the second intermediate in the aqueous cleavage of the Si-Ge bond of SiH2(OH)-Ge(GeH3)3 (a cluster model of SiGe) by OH⁻ (3 further explicit waters, etchant at 1 mol/L, associative path; at this point: with the bond broken and a new group on the center) was studied in ωB97M-V/SMD//B3LYP-D4, where its IAO-derived charge of the silicon center equals 1.37 e and its IAO charge q(Ge) of the leaving atom equals -0.43 e.
Within ωB97M-V/SMD//B3LYP-D4, the second transition structure along the aqueous reaction pathway for water-induced Si–Ge scission in SiGe modeled as a SiH<sub>3</sub>-GeH<sub>3</sub> cluster (3 further explicit waters, in pure water, direct path with no adduct; at this point: 2 H transfers) is found to have an IAO-derived charge of the silicon center of 1.01 e and an IAO charge q(Ge) of the leaving atom of -0.11 e.
the fourth transition state in the aqueous cleavage of the Si-Ge bond of SiH2F-GeH3 (a cluster model of SiGe) by F⁻ (3 further explicit waters, etchant at 1 mol/L, associative path; at this point: H transfer) was studied in ωB97M-V/SMD//B3LYP-D4, where its IAO-derived charge of the silicon center equals 1.44 e and its IAO charge q(Ge) of the leaving atom equals -0.14 e.
Within ωB97M-V/SMD//B3LYP-D4, the second intermediate in the aqueous cleavage of the Si-Si bond of Si(SiH3)F2-SiH3 (a cluster model of silicon) by OH⁻ (3 further explicit waters, etchant at 1 mol/L, associative path; at this point: with the bond broken and a new group on the center) is found to have an IAO-derived charge of the silicon center of 1.64 e, an IAO charge q(Si) of the leaving atom of -0.30 e and a WBI of the newly formed Si–O bond of 0.84.
Within ωB97M-V/SMD//B3LYP-D4, the second intermediate in the aqueous cleavage of the Si-Si bond of SiH3-SiH3 (a cluster model of silicon) by OH⁻ (3 further explicit waters, etchant at 1 mol/L, associative path; at this point: with the bond broken and a new group on the center) is found to have an IAO-derived charge of the silicon center of 1.00 e, an IAO charge q(Si) of the leaving atom of -0.23 e and a WBI of the newly formed Si–O bond of 0.74.
the second intermediate in the aqueous cleavage of the Si-Si bond of Si(OH)3-SiH3 (a cluster model of silicon) by water (helped by ethylenediamine) (3 further explicit waters, etchant at 1 mol/L, associative path; at this point: with the bond broken and a new group on the center) was studied in ωB97M-V/SMD//B3LYP-D4, where its IAO-derived charge of the silicon center equals 1.93 e and its IAO charge q(Si) of the leaving atom equals -0.26 e.
Within ωB97M-V/SMD//B3LYP-D4, the third transition state in the aqueous cleavage of the Si-Si bond of SiH(SiH3)(OH)-SiH3 (a cluster model of silicon) by water (3 further explicit waters, in pure water, associative path; at this point: H transfer) is found to have an IAO-derived charge of the silicon center of 1.23 e and an IAO charge q(Si) of the leaving atom of -0.05 e.
the third transition state in the aqueous cleavage of the Si-Si bond of Si(OH)3-SiH3 (a cluster model of silicon) by HF (4 further explicit waters, etchant at 1 mol/L, associative path; at this point: H transfer) was studied in ωB97M-V/SMD//B3LYP-D4, where its IAO-derived charge of the silicon center equals 1.99 e and its IAO charge q(Si) of the leaving atom equals -0.10 e.